{"compound": "cubic PbTiO3", "space_group": "Pm-3m", "system": "started as Pm-3m", "method": "SCAN", "computed minimum direct energy gap [eV]": 1.985}